Simulation summary

formula  space group  system  theory  remark  result
rhombohedral In4Te2SeS  R3m  substitutional Bi impurity at the Te site (site 1 of 2), 1 out of 8  rVV10  -  substitutional energy 1.27 eV
WMo2Ga  P42/mmc  -  HSE06  -  theoretical band gap 0.00 eV
Cd3HgSe2Te2  Pm  neutral Te vacancy (next to 3 Cd and 1 Hg), 32-atom cell, from the pure elements  HSE06  doubtful: it includes the strain energy of another functional's geometry  energy of formation 1.87 eV
hexagonal Zr6GaBi2  P-62m  -  r2SCAN  -  electronic density of states near the Fermi level (within about 0.4 eV) 0.423 states/eV per atom; G_VRH 55.07 GPa; Young's modulus (Voigt–Reuss–Hill average) 141.1 GPa; c11 189.2 GPa; c12 80.81 GPa; c13 74.18 GPa
orthorhombic NbW2ReSe8  Imm2  neutral W on the Se site (site 1 of 4), 24-atom supercell  r²SCAN+rVV10  -  theoretical largest spacing between adjacent energy levels near the Fermi level 0.543 eV; theoretical energy separation between the highest filled and lowest empty states 0.000 eV
rhombohedral Cd2Zn3Se5  R3m  neutral vacancy on the Se sublattice (site 2 of 5), relative to the pure elements, supercell of 40 atoms  r²SCAN+SOC  doubtful: it includes the strain energy of another functional's geometry  energy of formation 4.01 eV
tetragonal Zr2TiCu  P4/mmm  -  HSE06  -  electronic density of states near the Fermi level (within about 0.2 eV) 0.538 states/eV per atom; average v_F 3.218 10⁵ m/s
rhombohedral MoAl5  R-3c  substitutional Cd impurity at the Mo site, 1 out of 8  HSE06  -  electronic density of states near the Fermi level (within about 0.4 eV) 0.261 states/eV per atom
rhombohedral Ba2Pt(11-20) surface  R-3m  9.0 Å thin film  PBEsol  -  electron work function 2.35 eV
cubic Ba2FeNbO6  Fm-3m  substitutional Ta impurity at the Nb site, 1 out of 4  PBEsol+DMFT  not the ground state  largest local d moment surviving at long times in the paramagnet 4.706 Bohr magnetons; largest instantaneous d-shell moment m_inst 4.734 Bohr magnetons
tetragonal Ti2Pd2AlSb  I-42d  -  PBEsol  -  minimum optical phonon frequency ω_min at the Γ point (imaginary modes negative) 104.2 1/cm
monoclinic Ca6S5  C2/m  neutral vacancy on the S sublattice (site 3 of 3), 33-atom supercell, S-rich conditions  MACE-MPA-0 (machine-learned potential)  -  energy of formation 4.73 eV